formula, symmetry, system, method, remark, result
Ge5Si5C2, P1, -, r2SCAN+SOC, -, DOS within ~0.4 eV of EF 0.109 states/eV per atom
SnSi5C6, #115, "point defect Sb_Sn, 1 in every 4 substituted", PBEsol, -, energy of substitution 1.35 eV
CaCu2In, #51, -, r2SCAN, -, DOS within ~0.4 eV of EF 0.371 states/eV per atom
Sc3FeSi3, #12, "point defect Ni_Fe, 1 in every 6 substituted", HSE06, doubtful: it includes the strain energy of another functional's geometry, energy of substitution -1.82 eV
Zn2SnSe4, #121, "point defect v_Sn^×, 35-atom supercell", vdW-DF3-opt1, -, calculated largest energy gap near the Fermi level 1.177 eV; calculated electronic gap between occupied and empty levels 1.177 eV
CuInTe2, #31, -, PET-OMat-S+D3(BJ) (machine-learned potential), -, lowest ω_opt(Γ) (< 0 if imaginary) 32.45 cm-1
Bi2SSe2, R3m, "sheet, 3 layers", r2SCAN+rVV10, doubtful, EA 5.89 eV
LuLi3Ag2, #12, -, PET-OMAD-S (machine-learned potential), -, modulus of rigidity (Hill average) 17.90 GPa; VRH-averaged elastic modulus E 46.85 GPa; Γ-point frequency of the computational cell's topmost phonon branch 342.2 cm-1; Poisson's ratio (Voigt–Reuss–Hill average) 0.309; vL (polycrystal) 3.239 km/s; S-wave velocity of the polycrystalline material 1.703 km/s